First-principles data

compound & space group & case & functional & result \\
\hline
As₂Ga₃N & - & 2D form, same cell size and shape as Ga₃P₂N & LDA & hole mass (harmonic mean over directions) 0.515 m_e \\
RuAgCuIn & Pmmm & - & vdW-DF-cx & density of states within about 0.2 eV of the Fermi level 0.771 states/eV per atom; mean Fermi velocity 3.254 10⁵ m/s \\